With PBEsol on HSE06 geometries, we obtain for Ca on Ga's site next to a vacancy of O in beta-Ga2O3 (C2/m) (charge 0, spin 1/2, on the O site with 3 Ga at a mean 1.91 Å and the Ga site with 6 O at a mean 2.00 Å, about C1 symmetry, nucleus: Ca with 5 O at 2.14 to 2.31 Å, part of the defect, 3.21 Å from the atom with the most spin) (remark: this charge is never the stable one) an eQV_zz/h for ⁴³Ca of -7.10 MHz and an integrated spin magnetization in the atom's Voronoi volume of 0.082 electrons. With DD-PBE0 on HSE06 geometries, we obtain for the Cu-Ca pair (Cu<sub>i</sub>–Ca<sub>Al</sub>) in sapphire (Al<sub>2</sub>O<sub>3</sub>) (charge +1, spin 1/2, about C1 symmetry, nucleus: Ca with 6 O at 2.06 to 2.31 Å, part of the defect, 3.86 Å from the atom with the most spin) an eQV_zz/h for ⁴³Ca of -4.12 MHz and an integrated spin magnetization in the atom's Voronoi volume of 0.002 electrons. Calculations on the Ca-Ca pair (CaGa–CaGa) in wurtzite GaN (No. 186) (charge -1, spin 1/2, about Cs symmetry, nucleus: Ca with 4 N at 2.20 to 2.24 Å, part of the defect, 2.24 Å from the atom with the most spin) with DD-PBE0 on HSE06 geometries yield an eQV_zz/h for ⁴³Ca of -3.08 MHz and an integrated spin magnetization in the atom's Voronoi volume of 0.037 electrons. With HSE06, we obtain for Ca on Y's site next to Zr on Y's site in cubic Y2O3 (Ia-3) (charge +1, spin 1/2, on the Y site with 6 O at a mean 2.28 Å and the Y site with 6 O at a mean 2.28 Å, about C1 symmetry, nucleus: Ca with 6 O at 2.34 to 2.50 Å, part of the defect, 2.5 Å from the atom with the most spin) an eQV_zz/h for ⁴³Ca of -5.10 MHz, an EFG asymmetry parameter η of 0.31, an integrated spin magnetization in the atom's Voronoi volume of 0.000 electrons, an integrated s spin density inside the atomic PAW sphere of -0.001 electrons and a d contribution to the site's PAW-sphere spin magnetisation of -0.001 electrons. With DD-PBE0 on HSE06 geometries, we obtain for Ca on Al's site next to Mg on Al's site in wurtzite AlN (P63mc) (charge -1, spin 1/2, about Cs symmetry, nucleus: Ca with 5 N at 2.18 to 2.89 Å, part of the defect, 2.19 Å from the atom with the most spin) an eQV_zz/h for ⁴³Ca of -3.13 MHz and an integrated spin magnetization in the atom's Voronoi volume of 0.049 electrons.